TiCoSi (P31m), Y_Ti center, 1 in 9
functional: r2SCAN
DOS within ~0.4 eV of EF: 0.630 states/eV per atom

Ga6NSb2PAs2 (Pm)
functional: HSE06
DOS within ~0.4 eV of EF: 0.075 states/eV per atom

Co3B (Pnma)
functional: SCAN+rVV10
remark: doubtful: it includes the strain energy of another functional's geometry
heat of formation: -0.15 eV per atom

VGa2Al8 (P-1)
functional: MS-B86bl
DOS within ~0.4 eV of EF: 0.419 states/eV per atom

Ta3Nb4N7 (Amm2)
functional: HSE12
DOS within ~0.4 eV of EF: 0.027 states/eV per atom

Sc2GeO5 (C2/c)
functional: r2SCAN
lattice constant a: 10.92 Å
b-axis length: 10.49 Å
length of lattice vector c: 10.65 Å
theoretical density: 3.967 g/cm^3
mean nearest-neighbor separation: 1.866 Å
β angle of the conventional unit cell: 93.47 °

Fe5Co3 (R-3m), Zn_Fe center (next to 5 Co and 3 Fe), 1 in 20
functional: r2SCAN+rVV10
remark: doubtful: it includes the strain energy of another functional's geometry
ΔE_sub: 0.67 eV

SrMg2H6 (P-31m)
functional: r2SCAN
remark: doubtful
reciprocal of the direction-averaged inverse hole effective mass: 0.957 m_0

CdHgTe2 (I-42d), (110) face, 11.5 Å film
functional: MACE-MPA-0 (machine-learned potential)
γ_surf: 0.13 J/m^2

V5Cu (Cmmm)
functional: PBEsol
computed band-gap energy: 0.00 eV

Na2Li2ZrO4 (C2/m), neutral V_Li center, 27-atom cell, from the pure elements
functional: r2SCAN
defect formation energy: 4.69 eV

PtNi6Cu (P4/mmm)
functional: HSE06
computed band-gap energy: 0.00 eV

SrCaAu2Zn2 (P-3m1), (11-20) face, 11.3 Å film
functional: BEEF-vdW
remark: doubtful: it includes the strain energy of another functional's geometry
γ_surf: 0.74 J/m^2

Au2CuSn3 (Cmcm)
functional: r2SCAN
DOS within ~0.4 eV of EF: 0.365 states/eV per atom

ZrCoNiSn (F-43m), (110) face, 11.0 Å film
functional: HSE06
remark: doubtful: it includes the strain energy of another functional's geometry
γ_surf: 1.52 J/m^2

CaLaPdCu (F-43m), neutral V_Ca center, 32-atom cell
functional: HSE06
DOS within ~0.4 eV of EF: 0.562 states/eV per atom